Computed values

DFT-r2SCAN gives a self-trapped hole (STH) in cubic BaTaF7 (Pa-3, no. 205) a polaron binding energy of 1.89 eV, a trap level above the valence band edge of 4.39 eV and an energy cost of the lattice distortion of 2.50 eV. DFT-r2SCAN predicts that the (110) surface of A15 Nb3Pt (terminated by Nb over Pt) has a WF of 3.7 eV. r2SCAN with HSE06 band edges gives a scandium interstitial in orthorhombic Sc2SeS2 (Immm, no. 71) (remark: further charges may be stable) a ZPL (h⁺ capture at q = +2) of 1.59 eV, a reorganisation energy λ for hole capture by a centre of charge +2 of 0.30 eV, a mean phonon energy of the q → q + 1 hole-capture transition with q = +2 of 31 meV, a Huang–Rhys factor S (lower bound, hole capture, q = +2) of 9.5, a classical hole capture barrier (q = +2) of 1.41 eV and a peak emission energy E_em for hole capture at charge +2 (if radiative) of 1.29 eV. DFT-r2SCAN gives the (001) surface of alpha-PbO2-type zinc fluoride (terminated by F over Zn) a calculated surface gap of 3.90 eV. DFT-r2SCAN gives the (110) surface of orthorhombic Ti2NbSi6 (C222, no. 21) (terminated by 2 Si over Si) a WF of 4.4 eV. DFT-r2SCAN predicts that the (130) surface of Sc4TeS2 (Cmcm) (ending in Te over Sc) has a WF of 3.0 eV. DFT-r2SCAN gives the nitrogen–vacancy complex (N(O)–Va(O)) in A-lanthanum oxide (remark: a level of N_O–v_O may be missing) a pairing energy for N(O)^0 + Va(O)^2+ → (N(O)-Va(O))^2+ (positive means attraction) of 0.00 eV, a pairing energy for N(O)^- + Va(O)^2+ → (N(O)-Va(O))^+ (positive means attraction) of 0.30 eV, a pairing energy for N(O)^- + Va(O)^+ → (N(O)-Va(O))^0 (positive means attraction) of 0.17 eV, a pairing energy for N(O)^- + Va(O)^0 → (N(O)-Va(O))^- (positive means attraction) of 0.00 eV and a pairing energy for N(O)^- + Va(O)^2- → (N(O)-Va(O))^3- (positive means attraction) of -0.25 eV. DFT-r2SCAN gives the (11-4) surface of monoclinic ordered Cu2Hg0.6Zn0.4SnS4 (C2, no. 5) (terminated by Hg3Zn2Sn5S10 over Cu10S10, from the bulk band edges) an electron affinity of 5.1 eV. DFT-HSE06 predicts that the zinc–vacancy complex (Zn(Ga)–Va(O)) in monoclinic gallium oxide has a metastable (+/0) CTL above the VBM of 3.75 eV, a metastable (+/0) CTL below the CBM of 0.44 eV, a metastable (0/-) CTL above the VBM of 2.56 eV and a metastable (0/-) CTL below the CBM of 1.62 eV. DFT-HSE06 predicts that the (310) surface of tetragonal Y2MnO4(AsO4) (I-4m2, no. 119) (terminated by O over O, O, YMn and O, from the bulk band edges) has a valence band maximum below the vacuum level of 8.1 eV. DFT-r2SCAN gives the (112) surface of Fe8Al2Si (C2/m) (ending in Fe8Al2Si over Fe8Al2Si) a WF of 4.7 eV. DFT-HSE06 gives the (110) surface of sulvanite-type copper tantalum telluride (terminated by a half-occupied layer of Cu2Te2 over CuTaTe2, from the bulk band edges) an electron affinity of 3.1 eV. r2SCAN+rVV10 with HSE06 band edges gives magnesium-site chromium in tetragonal ordered Mg0.25Cd0.25Zn0.5Se (I-42m, no. 121) a (2+/+) CTL above the VBM of 0.08 eV, a (2+/+) CTL below the CBM of 2.35 eV, a (+/0) CTL above the VBM of 1.00 eV, a (+/0) CTL below the CBM of 1.44 eV, a (0/-) CTL above the VBM of 2.27 eV and a (0/-) CTL below the CBM of 0.16 eV. DFT-r2SCAN predicts that the (101) surface of orthorhombic ErPtAl (Pnma, no. 62) (terminated by ErPt over Er) has a direction-averaged surface stress (tensile positive) of 2.1 N/m. DFT-r2SCAN gives the (010) surface of Sc4Te3Se (Cmmm) (ending in Sc over 2 Te and, on the other side, ending in Sc2TeSe over Sc) an average surface energy of the two slab faces of 0.39 J m-2 and a mean direction-averaged surface stress (tensile positive) of 2.1 N/m. DFT-HSE06 predicts that the fluorine–vacancy complex (F(O)–Va(Si)) in alpha-quartz silica (P3221, no. 154) (remark: F_O–v_Si(-3) may not be converged; shallow levels aren't counted) has a lowest stable charge state of -3 e.